Calculated properties

Rb2PoBr6 (P42/m); r2SCAN+rVV10; signed distance to the hull of all other phases (positive above): 54 meV per atom
thallous perrhenate (#141); DFT (r2SCAN); signed distance to the hull of all other phases (positive above): 32 meV per atom
BaCuSF (Cmcm); DFT (r2SCAN); signed distance to the hull of all other phases (positive above): 12 meV per atom
trivanadium heptaoxide (#11); r2SCAN+U; signed distance to the hull of all other phases (positive above): 52 meV per atom
Cs2MnFeCl6 (C2/m); r2SCAN+rVV10; signed distance to the hull of all other phases (positive above): 0 meV per atom
lithium lanthanum orthosilicate (#9); DFT (r2SCAN); signed distance to the hull of all other phases (positive above): -1 meV per atom
Fe2CuNaS4 (#8); r2SCAN+rVV10; signed distance to the hull of all other phases (positive above): 70 meV per atom
Ir2YP2 (#5); DFT (r2SCAN); signed distance to the hull of all other phases (positive above): 38 meV per atom; DOS(EF): 0.32 per eV per atom
Mn3Ni2Na4O10 (#5); DFT (PBE); signed distance to the hull of all other phases (positive above): -4 meV per atom
FeBe3 (R-3m); DFT (r2SCAN); signed distance to the hull of all other phases (positive above): 47 meV per atom; DOS(EF): 0.19 per eV per atom
Ga2NiU (#63); DFT (r2SCAN); signed distance to the hull of all other phases (positive above): 25 meV per atom
BeOs3Sc3Si2 (#189); DFT (r2SCAN); signed distance to the hull of all other phases (positive above): 10 meV per atom; DOS(EF): 0.67 per eV per atom
CoZn3 (Pm-3m); DFT (r2SCAN); signed distance to the hull of all other phases (positive above): 39 meV per atom; DOS(EF): 0.53 per eV per atom
NiZr2NbTe6 (P-1); DFT (r2SCAN); signed distance to the hull of all other phases (positive above): 41 meV per atom; DOS(EF): 0.37 per eV per atom
dicesium telluride (#225); DFT (r2SCAN); signed distance to the hull of all other phases (positive above): -167 meV per atom
Mn3Li2B2O7 (#9); DFT (r2SCAN); signed distance to the hull of all other phases (positive above): 48 meV per atom
Mn2Ge (#189); DFT (r2SCAN); signed distance to the hull of all other phases (positive above): 4 meV per atom; DOS(EF): 0.44 per eV per atom
Zr3ScN5 (#8); DFT (r2SCAN); signed distance to the hull of all other phases (positive above): 58 meV per atom
CuK5As2 (#194); r2SCAN+rVV10; signed distance to the hull of all other phases (positive above): -3 meV per atom; crystal binding energy relative to isolated atoms: 2.32 eV per atom
CdHg2S3 (#5); DFT (r2SCAN); signed distance to the hull of all other phases (positive above): 25 meV per atom
thallium(III) oxide fluoride (#62); DFT (r2SCAN); signed distance to the hull of all other phases (positive above): -37 meV per atom
lutetium oxide hydroxide (#62); r2SCANh; signed distance to the hull of all other phases (positive above): -18 meV per atom
Ni2Mg15 (#139); DFT (r2SCAN); signed distance to the hull of all other phases (positive above): 25 meV per atom; DOS(EF): 0.34 per eV per atom
ZrNa2Ge2O7 (#2); DFT (r2SCAN); signed distance to the hull of all other phases (positive above): -6 meV per atom